First-principles data

crystal	case	functional	remark	BE(N 1s) relative to E_vac of the surface prior to adsorption (single-line experimental calibration) [eV]
ZrO2(-111) (monoclinic, clean surface)	N atom (bonded to 2 H and N, and to Zr of the surface; donating an H bond to O) of intact adsorbed N2H4, 0.75 nm⁻² coverage	r²SCAN ΔSCF on r²SCAN+rVV10 geometries	its lab check passed, but had no case like this	406.27